First-principles data

complex of the products Ta(N(CH3)2)I4 and Al(N(CH3)2)2I formed in the gas-phase ligand exchange of TaI5 with Al(N(CH3)2)3, S = 0 / PW6B95-D3(BJ)//ωB97X-D3(BJ) (remark: not checked against measurements) / relative enthalpy at 298 K (vs. separated reactants) -133.0 kJ mol⁻¹
the gas-phase protolysis Ru(acac)3 + HCl → Ru(acac)2Cl + Hacac, Hacac: acetylacetone (enol), acac: acetylacetonate / transition-state theory with Eckart tunneling on PW6B95-D3(BJ)//ωB97X-D3(BJ) (remark: the same calculation in ωB97M-V missed its lab check on rates) / common logarithm of the high-pressure limiting rate coefficient in cm³ molecule⁻¹ s⁻¹ at 100 °C -24.8 / common logarithm of the high-pressure limiting rate coefficient in cm³ molecule⁻¹ s⁻¹ at 200 °C -22.5 / common logarithm of the high-pressure limiting rate coefficient in cm³ molecule⁻¹ s⁻¹ at 300 °C -20.9 / common logarithm of the high-pressure limiting rate coefficient in cm³ molecule⁻¹ s⁻¹ at 400 °C -19.8
vacuum-separated HfO2 (100) slab containing 8 cation planes and constructed from the tetragonal structure (space group P42/nmc), O exchanged for NH on both surfaces at 1 per 37 Å² each, indexed to lattice parameters 3.6, 3.6 and 5.2 Å / one-shot HSE06 on r²SCAN+rVV10 orbitals and geometries (remark: this method missed its lab check; it may have no barrier to the lower form; sensitive to the arrangement of H; only metastable; the k-mesh can miss a band edge) / ionisation potential from the bulk valence band maximum averaged over the two faces 7.24 eV
Ta4N5 in I4/m, No. 87, point defect Os_N, most favorable crystallographically distinct site / PBEsol on r²SCAN geometries (remark: not checked against measurements) / solution energy of Os relative to bulk Os and N2 5.37 eV